Simulation summary

HSE06 predicts that Pt2Mo-type VNi2 (space group Immm) has an electronic DOS in a window of about ±0.2 eV centered on the Fermi energy of 0.584 states/eV per atom and an avg. Fermi velocity vF of 5.135 10⁵ m/s.

HSE06 predicts that NbMoN (space group P4/nmm) (+2% biaxial strain in the (001) plane) has an electronic DOS in a window of about ±0.2 eV centered on the Fermi energy of 0.288 states/eV per atom, an elastic strain energy of 20.04 meV/atom and a mean in-plane stress σ∥ (positive = tensile) of 13.04 GPa.

WC predicts that PdNiAuIn (space group Pmmm) (-2% biaxial strain in the (001) plane) has an electronic DOS in a window of about ±0.2 eV centered on the Fermi energy of 0.286 states/eV per atom.

LDA gives MnIn (space group No. 123) an electronic DOS in a window of about ±0.2 eV centered on the Fermi energy of 0.572 states/eV per atom, an avg. Fermi velocity vF of 4.352 10⁵ m/s, a spin polarization near the Fermi level of -32.81 % and a maximum site-projected spin moment of 2.510 μB.